1. CaIrAs (P-6m2, hexagonal): PBEsol incompressibility 94 GPa
2. LaPd2Sn2 (C2/m): PBEsol incompressibility 98 GPa
3. Mg2Sc3Cu (P4/mmm): MACE-MPA-0 (machine-learned potential) incompressibility 53 GPa
4. Mg4CuGa (I422): PBEsol incompressibility 54 GPa
5. In7As3Sb4 (R3m): PET-MAD-S 1.6+D3(BJ) (machine-learned potential) incompressibility 49 GPa
6. TiRuRh2 (P4/mmm, tetragonal): PBEsol incompressibility 265 GPa
7. Ta2VCo3 (R-3m, rhombohedral): PET-OMat-S (machine-learned potential) incompressibility 210 GPa
8. Cd3ZnS2Te2 (R3m, rhombohedral): PBEsol incompressibility 52 GPa
9. aluminium monoxycarbide (Al2CO) (I-42d, tetragonal): PBEsol incompressibility 159 GPa
10. Ba3MgO4 (Pm-3m, cubic): PBEsol incompressibility 84 GPa
11. Na2CuBi (Cmcm, orthorhombic): r2SCAN incompressibility 25 GPa
12. W2MoS5Se (Cm, monoclinic): rVV10 incompressibility 57 GPa